Computed values

crystal	space group	functional	remark	result	experimental value
Mn3CoP3	Cmc21	r²SCAN+rVV10	the magnetic order is undecided	maximum on-site magnetic moment 3.26 μ_B; μ0M 0.24 T; magnitude of the spin polarization at the Fermi level 1 %; FM stabilisation energy against the most favourable competing order -43 meV per magnetic atom	-
CoPd7As2	I4/mmm	DFT (PBEsol)	-	maximum on-site magnetic moment 2.20 μ_B; μ0M 0.00 T; magnitude of the spin polarization at the Fermi level 0.00 %; FM stabilisation energy against the most favourable competing order -16 meV per magnetic atom	-
Cr2RuSb6	Pnnm	r²SCAN+rVV10	-	maximum on-site magnetic moment 2.76 μ_B; μ0M 0.00 T; FM stabilisation energy against the most favourable competing order -90 meV per magnetic atom	-
MnFe6In4AlO18	Pnnm	r²SCAN+U+rVV10	the magnetic order is undecided	maximum on-site magnetic moment 3.82 μ_B; μ0M 0.00 T; FM stabilisation energy against the most favourable competing order -205 meV per magnetic atom	-
Gd2PdAuSe5	P21/c	r²SCAN+rVV10	the magnetic order is undecided	maximum on-site magnetic moment 7.00 μ_B; μ0M 0.00 T; magnitude of the spin polarization at the Fermi level 0.00 %; FM stabilisation energy against the most favourable competing order -3 meV per magnetic atom	-
ordered Zr0.5Ti1.5CrMn3	P3m1	DFT (r2SCAN)	-	maximum on-site magnetic moment 2.75 μ_B; μ0M 0.46 T; magnitude of the spin polarization at the Fermi level 3 %	-
Fe2Ru3Ge	R-3m	DFT (r2SCAN)	-	maximum on-site magnetic moment 2.90 μ_B; μ0M 0.66 T; magnitude of the spin polarization at the Fermi level 49 %; FM stabilisation energy against the most favourable competing order -43 meV per magnetic atom	-
CaMnTiN3	C2/m	r²SCAN+U	-	maximum on-site magnetic moment 3.16 μ_B; μ0M 0.00 T; FM stabilisation energy against the most favourable competing order -120 meV per magnetic atom	-
Ni2MnGeO6	R3	r²SCAN+U	the magnetic order is undecided	maximum on-site magnetic moment 2.62 μ_B; μ0M 0.12 T; FM stabilisation energy against the most favourable competing order -21 meV per magnetic atom	-
ZnTi2Se4	Fd-3m	DFT (r2SCAN)	-	maximum on-site magnetic moment 0.85 μ_B; μ0M 0.15 T; magnitude of the spin polarization at the Fermi level 98 %; FM stabilisation energy against the most favourable competing order 12 meV per magnetic atom	-
Ba2CaMnSe4	P21/m	DFT (r2SCAN)	-	maximum on-site magnetic moment 4.18 μ_B; μ0M 0.00 T; FM stabilisation energy against the most favourable competing order -48 meV per magnetic atom	-
YMoSe3	R32	r²SCAN+rVV10	-	maximum on-site magnetic moment 1.98 μ_B; μ0M 0.00 T; FM stabilisation energy against the most favourable competing order -39 meV per magnetic atom	-
NaCr3Se5	Cmcm	DFT (r2SCAN)	-	maximum on-site magnetic moment 3.09 μ_B; μ0M 0.57 T; magnitude of the spin polarization at the Fermi level 100 %; FM stabilisation energy against the most favourable competing order 31 meV per magnetic atom	-
Mg4Ru2O9	P-3c1	DFT (r2SCAN)	-	maximum on-site magnetic moment 1.48 μ_B; μ0M 0.00 T; FM stabilisation energy against the most favourable competing order -38 meV per magnetic atom	-
NiFe2O4	C2/m	hybrid DFT (HSE06)	-	maximum on-site magnetic moment 3.99 μ_B; μ0M 0.00 T; FM stabilisation energy against the most favourable competing order -180 meV per magnetic atom	NiFe2O4 (inverse spinel, Fd-3m): ordered moment = 4.86 μB (for Fe, tetrahedral A site, neutron diffraction); NiFe2O4 (spinel, Fd-3m): saturation magnetisation = 0.34 T (298 K)
Re2RuZn2P3	Pm	r²SCAN+rVV10	the magnetic order is undecided	maximum on-site magnetic moment 0.25 μ_B; μ0M 0.04 T; magnitude of the spin polarization at the Fermi level 12 %; FM stabilisation energy against the most favourable competing order 0.0 meV per magnetic atom	-